Within LDA (VWN), AlIrTaTi [F-43m] (remark: not the ground state) is found to have a DOS within ~0.2 eV of EF of 1.228 states/eV per atom, an average Fermi velocity of 2.362 10⁵ m/s, a spin polarization near EF of 2.97 % and a largest on-site spin moment of 0.967 μB.
Cd3HfMg3O8 [C2/m] was studied in GGA-PBEsol, where its formation energy per atom equals -2.1 eV per atom.
Within GGA-PBEsol, AlPSeZn [R3m] is found to have a formation energy per atom of -0.6 eV per atom.
Within r²SCAN+D3(BJ), Freon 12 (CCl2F2) [Fdd2] (under 3 GPa) is found to have a lowest optical phonon frequency at Γ (imaginary shown as negative) of 16.79 cm^-1.